{"formula": "TiNb2Si2", "sg": "P4/mbm, #127", "xc": "DFT (r2SCAN)", "colour CIELAB (L*)": 76, "colour CIELAB (a*)": 4, "colour CIELAB (b*)": 4, "colour CIELAB (C*)": 6}